Simulation summary

Task: estimate the DFT (PBEsol) result for tetragonal Ba₂TaSnO₆ (P4/mmm) (+4.5% biaxial strain in the (001) plane, other dimensions held) (remark: doubtful).
Answer: density of states within about 0.4 eV of the Fermi level 0.167 states/eV per atom and energy relative to the unstrained cell 53.39 meV/atom